| Crystal | Space group | Theory | a-axis lattice constant [angstrom] | Lattice parameter c [angstrom] | ρ [g/cm³] | Mean nearest-neighbour distance [angstrom] |
|---|---|---|---|---|---|---|
| HfS2Se2Zr | P3m1, #156 | PBE+D3(BJ) | 3.670 | 11.81 | 5.925 | 2.588 |